{"formula": "Cu₃AsS₄", "sg": "#215", "xc": "DFT (LDA)", "remark": "doubtful: it includes the strain energy of another functional's geometry", "heat of formation [eV per atom]": -0.31, "observed": "Cu3AsS4 (enargite, Pmn21): formation enthalpy = -179 kJ/mol (298.15 K)"}
{"formula": "AgTiTe2", "sg": "Cm", "xc": "DFT (r2SCAN)", "mean atomic volume [Å^3/atom]": 26.2}